Simulation summary

Compound  Case  Method  r_min(In-In) within the cluster [Å]  d_min to surface Ni [Å]  Σq_Bader over the cluster atoms [e]  Total Hirshfeld spin moment of the cluster [μ_B]  Binding energy of the cluster to the surface, relative to the free cluster in the same frozen geometry (positive if bound) [eV]
In_4/NiAl(110) (clean surface)  most stable flat-lying geometry  r2SCAN+rVV10  3.08  2.64  0.68  0.0  7.35